First-principles data

Calculations on a (21-31)-oriented Pt2BP7F24 surface [R3m] with r²SCAN+rVV10 yield a γ_surf of 0.1 J/m².
Calculations on VAgCs2S4 [Fddd] with r²SCAN+rVV10 yield a formation enthalpy of -1.1 eV/atom.
Calculations on Lu10Li10O19 [C2] with DFT (r2SCAN) yield an average volume per atom of 12 A^3/atom.
With DFT (r2SCAN), we obtain for Rb3CaIO6 [R-3c] an average volume per atom of 18 A^3/atom.
Calculations on Ti4YSrBaRbO12 [P2/c] with hybrid DFT (HSE06) yield a theoretical bandgap energy of 5.9 eV.
With DFT (r2SCAN), we obtain for a (001)-oriented TaGaTe surface [P4/nmm] a vacuum work function of 4.4 eV.
Calculations on the (120) surface of Y2WO6 [P212121] with band alignment (HSE06, as a correction to r²SCAN+rVV10) (remark: about 0.3 eV more on a face of like energy) yield a HSE06 electron injection barrier from rutile TiO2 at the most stable facet of 2.10 eV.
With r²SCAN+U, we obtain for Cu3MoO4 [P-1] a formation enthalpy of -1.1 eV/atom.
With DFT (r2SCAN), we obtain for Mg2K2Te3 [Cmme] a formation enthalpy of -1.1 eV/atom.
Calculations on H at an interstitial site in Al2GaAs3 [Cc] with DFT (r2SCAN) yield a H–host binding energy for a single guest atom of -1.95 eV, a relaxation volume Ω_rel of an interstitial hydrogen atom of -0.1 Å3 and a H-induced change in net cell magnetic moment (one atom added) of 0.00 μB.
Calculations on Al4CuBiAg2O12 [Immm] with DFT (r2SCAN) yield a theoretical bandgap energy of 1.0 eV.
Calculations on CsPaTeO6 [Imma] with DFT (r2SCAN) yield a magnetic moment per atom of 0.0 μB per atom.
With DFT (r2SCAN), we obtain for Sr7Ru2O12 [Pbam] an average volume per atom of 15 A^3/atom.
With HSEsol, we obtain for TaIn3O7 [P-1] a magnetic moment per atom of 0.0 μB per atom.
With hybrid DFT (HSE06), we obtain for Cu2SiSe3 [Imm2] a theoretical bandgap energy of 0.5 eV.
With DFT (r2SCAN), we obtain for ZnSc4Hf(AsO4)6 [C2/m] a formation enthalpy of -2.3 eV/atom.